Simulation summary

crystal	space group	system	method	remark	weakest principal silicon-29 hyperfine coupling [MHz]	median-magnitude eigenvalue of A(²⁹Si) [MHz]	²⁹Si HF tensor principal value A<sub>ii</sub> (largest in magnitude) [MHz]
alpha-quartz SiO2	P3221	vacancy of Si next to interstitial Li, charge -2, spin 1/2, about C1 symmetry, nucleus: Si with 4 O at 1.59 to 1.65 Å, 3.59 Å from the atom with the most spin	HSE06	HSE06, which gave the structure, may spread the hole too far; the isotropic part lacks core polarization	3.74	3.96	-6.60
silicon	-	N<sub>Si</sub>-Zn<sub>Si</sub> pair, charge 0, spin 1/2, about Cs symmetry, nucleus: Si with 4 Si at 2.36 to 2.37 Å, 3.85 Å from the atom with the most spin, mean of 2 alike	HSE06	the isotropic part lacks core polarization	-3.92	-3.98	-12.1
4H-silicon carbide	P6<sub>3</sub>mc	O<sub>C</sub>-O<sub>C</sub> pair, 4H polytype, charge -1, spin 1/2, on the hexagonal site of C and the hexagonal site of C, about C1 symmetry, nucleus: Si with 1 O at 1.67 Å, 2 C at 1.87 to 1.88 Å and 1 Si at 2.35 Å, 2.92 Å from the atom with the most spin	HSE06	the isotropic part lacks core polarization	-28.0	-29.1	-44.3
beta-silicon nitride	P6<sub>3</sub>/m	Hf<sub>Si</sub> defect, charge -1, spin 1/2, about Cs symmetry, nucleus: Si with 4 N at 1.67 to 1.74 Å, 3.24 Å from the atom with the most spin	HSE06	the isotropic part lacks core polarization	-12.7	-12.8	-15.8